Computed values

[ωB97M-V//r2SCAN+rVV10] SiMe3(OMe) adsorbed on amorphous Al2O3 with 7.2 OH per nm², coverage 0.90 per nm², intact (remark: not checked against measurements; one small patch, and a learned potential made the glass; the surface is metastable, as it has a lower form): ΔE_ads (negative means binding) = -1.28 eV
[r2SCAN+rVV10] free-standing ZrO2 slab (parent phase: monoclinic P21/c, orientation: (-101), cation layers: 8), uncapped, biaxial strain: -1.5% (remark: not checked against measurements): average nearest-neighbour bond length in cation plane 1 counted inwards from the surface (mean of upper and lower faces) = 2.090 Å, average nearest-neighbour bond length in cation plane 2 counted inwards from the surface (mean of upper and lower faces) = 2.138 Å, average nearest-neighbour bond length in cation plane 3 counted inwards from the surface (mean of upper and lower faces) = 2.139 Å, average nearest-neighbour bond length in cation plane 4 counted inwards from the surface (mean of upper and lower faces) = 2.136 Å
[scalar-relativistic r2SCAN] isolated neutral S–Ca diatomic system, lowest-energy electronic solution found, interaction potential in units of the bare nucleus–nucleus Coulomb energy (remark: not checked against measurements): ratio of the interatomic potential to the unscreened nuclear Coulomb repulsion at 1.6 Å = 0.00167, ratio of the interatomic potential to the unscreened nuclear Coulomb repulsion at 1.8 Å = -0.000249, ratio of the interatomic potential to the unscreened nuclear Coulomb repulsion at 2 Å = -0.00138
[transition-state theory with Eckart tunneling on CCSD(T)//ωB97X-D3(BJ)] gas-phase ligand exchange SiCl4 + SiH2Cl2 → SiHCl3 + SiHCl3 (remark: not checked against measurements): common logarithm of the high-pressure limiting rate coefficient in cm³ molecule⁻¹ s⁻¹ at 100 °C = -42.0, common logarithm of the high-pressure limiting rate coefficient in cm³ molecule⁻¹ s⁻¹ at 200 °C = -36.2, common logarithm of the high-pressure limiting rate coefficient in cm³ molecule⁻¹ s⁻¹ at 300 °C = -32.5, common logarithm of the high-pressure limiting rate coefficient in cm³ molecule⁻¹ s⁻¹ at 400 °C = -29.8